Compound, Symmetry, Case, Method, Remark, Result
monoclinic hafnium dioxide, -, "Os_{Hf}, charge -2, atom: O with 3 Hf at 2.12 to 2.23 Å and 1 Os at 2.33 Å, 2.3 Å from the defect", PBEsol ΔSCF on r2SCAN geometries, such values missed their lab check, O 1s binding energy shift with respect to the corresponding site in the pristine bulk -0.75 eV; O 1s XPS chemical shift vs. the mean of all oxygen sites in the defect-free crystal -0.51 eV
"layered hexagonal AlN alloyed with Mg and Zr (8.33% and 8.33% of the cation sublattice, respectively), flat layers imposed", -, "Al₄₀Mg₄Zr₄N₄₈ SQS supercell, one configuration, coherent with wurtzite (0001) at -3% biaxial strain", DFT (PBEsol), not checked against measurements, unit-cell dimension a 3.087 Å; lattice parameter c 4.679 Å
bixbyite indium sesquioxide, No. 206, "Ge_{In}-N_{O} complex, lowest-energy configuration for each charge state", HSE06 hybrid DFT, an unsure charge correction; not checked against measurements, "relaxation volume of the defect with charge +3, electron chemical potential at the VBM 4.4 Å³; relaxation volume in charge state +3 with the Fermi level at the conduction band minimum 22.2 Å³"
amorphous Ga-Zn-O with Ga:Zn = 1:2, -, "O atom (bonded to 1 Ga and 2 Zn; to 2 Ga and 2 Zn without the defect; 3.40 Å from the defect) at an O vacancy (charge 0; the missing O was bonded to 2 Ga and 1 Zn; nearest metals Zn at 1.5 Å, Ga at 1.9 Å, Ga at 2.4 Å, Zn at 3.2 Å and Zn at 3.4 Å)", r2SCAN meta-GGA, not checked against measurements; a learned potential made the glass; with the core hole its sign may differ, "O 1s binding energy shift in the initial-state approximation, relative to the O mean in the pristine film -0.41 eV; initial-state O 1s core-level binding energy shift relative to the same atom in the defect-free structure -0.48 eV"
amorphous Ga-Zn-O with Ga:Zn = 1:1, -, "H atom (neighbours Ga at 1.60 Å (which has 3 O), Ga at 2.02 Å (3 O); nearest O at 2.60 and 2.70 Å) at an O vacancy holding one H (charge 0; as H on metal; the missing O was bonded to 2 Ga and 2 Zn; nearest metals Ga at 1.7 Å, Ga at 1.9 Å, Zn at 2.2 Å, Zn at 2.4 Å and Zn at 3.5 Å)", LAK on r2SCAN geometries, a learned potential made the glass; this form is never the stable one in HSE06, spin-up minus spin-down s-electron count in the atomic PAW sphere 0.017 electrons
S diffusion along the Σ13 (431)[-111] symmetric tilt grain boundary in fcc Cu, -, -, DFT (PBEsol), the same calculation in r2SCAN missed its lab check; may depend on the cell's width, energy barrier for S interstitial or interstitialcy migration along [-111] 1.04 eV; energy barrier for S interstitial or interstitialcy migration along [2-57] 1.21 eV
2H-aluminium nitride, -, "Sc_{Al}-Ti_{Al} complex, lowest-energy configuration for each charge state", HSE06 hybrid DFT, not checked against measurements, "minimum principal component of the elastic dipole tensor, charge state -1, Fermi level at the valence band maximum (positive for expansion) 3.1 eV; middle of the three eigenvalues of the elastic dipole P, charge state q = -1, Fermi level pinned at the VBM, P > 0 for expansion 26.2 eV; largest eigenvalue of the defect force-dipole tensor at charge -1, with the Fermi level at the valence band edge (positive when the defect expands the lattice) 26.9 eV"
boron nitride (BN), No. 216, "Ni_{B}, charge +1, spin 1, about Cs symmetry, nucleus: Ni with 4 N at 1.77 Å, part of the defect and with the most spin", r2SCAN on HSE06 geometries, -, atomic spin population (Voronoi partitioning) 1.207 electrons
alpha-gallium mononitride, -, "O_{N}-V_{Ga} complex, spin magnetic moments of 2 and 1 μB in charge states 0 and -1, respectively", HSE06 hybrid DFT, the spin is unsure; such values missed their lab check, emission linewidth at 0 K for hole capture by the -1 charge state 0.33 eV
cobalt monoaluminide (CoAl), No. 221, "Brᵢ, energetically preferred site, Br with 4 Co and 2 Al neighbors, HBr as the Br source, H₂ released", RPBE on rescaled r2SCAN geometries, "not checked against measurements; run without spin, though r2SCAN would give the crystal moments; the small cell strains the interstitial, raising its energy", energy of solution ΔE_sol (ZPE not included) 9.95 eV; ZPE-corrected solution energy (ZPE from r2SCAN) 9.97 eV
gas-phase ligand-exchange reaction WH₃Br₂ + BH₃ → WH₄Br + BH₂Br, -, -, PBE0-D3(BJ)//ωB97X-D3(BJ), not checked against measurements; strong spin-orbit coupling is left out, 298 K reaction enthalpy 66.8 kJ/mol
amorphous In-Ga-Zn-O (In:Ga:Zn = 10:1:1), -, "In atom (bonded to 5 O; 2.87 Å from the defect) at an O vacancy holding two H (charge +2; as one H on metal and a hydroxyl; the missing O was bonded to 2 In and 1 Ga; nearest metals Ga at 1.8 Å, In at 2.0 Å, In at 2.3 Å, In at 3.2 Å and In at 3.5 Å)", r2SCAN meta-GGA, "not checked against measurements; a learned potential made the glass; without the cell's charged background, about 0.2 eV higher per unit of positive charge; with the core hole its sign may differ", "In 1s binding energy shift in the initial-state approximation, relative to the In mean in the pristine film 0.10 eV; initial-state In 1s core-level binding energy shift relative to the same atom in the defect-free structure -0.14 eV"
3C-gallium monophosphide, -, "Ge_{P}, charge 0, spin 1/2, about C1 symmetry, nucleus: P with 4 Ga at 2.35 to 2.37 Å, 3.91 Å from the atom with the most spin", PBEsol on HSE06 geometries, sensitive to the k-mesh, atomic spin population (Voronoi partitioning) 0.040 electrons
polar Pca2₁ HfO₂ with cation-site Y and anion-site H fractions of 3.12% and 1.56% respectively, -, "fully relaxed, single Hf₃₁YO₆₃H SQS", DFT-LDA, -, "mean static dielectric constant at fixed strain 21.0; static relative permittivity ε_r along the long axis a at constant strain 18.8; ε_b at fixed strain (static) 23.0; κ along the polar axis c (static, fixed strain) 21.2"
clean Co(0001) surface, -, "Cl atom (in Cl4Ta; bonded to Ta, and to 2 Co of the surface; one of 2 alike) of the adsorbed product of the step TaCl5 → TaCl4* + Cl*, θ = 1.19 nm⁻²", PBEsol ΔSCF on r2SCAN+rVV10 geometries, not checked against measurements; the product may have lower forms, "ΔE_B(Cl 2p3/2) + Φ(adsorbate-free surface), relative to the average over 5 Cl bonded to Ta in gaseous TaCl₅ -1.85 eV"
"CoH(PF₃)₃ + Si₂H₆ → CoH(SiH₃)₂(PF₃)₃ (gas phase, oxidative addition)", -, -, transition-state theory with Eckart tunneling on ωB97M-V//ωB97X-D3(BJ), "this method missed its lab check on rates; overstated, as the saddle lies below the reactants; may be far slower at low pressure", log₁₀[k_∞(100 °C)/(cm³ molec⁻¹ s⁻¹)] -12.7; log₁₀[k_∞(200 °C)/(cm³ molec⁻¹ s⁻¹)] -13.2; log₁₀[k_∞(300 °C)/(cm³ molec⁻¹ s⁻¹)] -13.6; log₁₀[k_∞(400 °C)/(cm³ molec⁻¹ s⁻¹)] -13.8